Simulation summary

Task: estimate the PBEsol result for the (711) ZrPt₅Al surface (C2/m).
Answer: specific surface energy 1.98 J/m2

Q: What does r2SCAN give for Tl₂InTi₁₅O₁₂Te₆ (P4/mmm)?
A: The mean specific surface energy of the Wulff polyhedron is 0.31 J/m2, the dominant facet family's share of the equilibrium crystal shape (ECS) area is 72 %, the flatness of the Wulff construction is 5.94, the particle elongation (Gibbs–Wulff construction) is 1 and the formation energy E_f of 5 nm NPs is -1.982 eV atom⁻¹.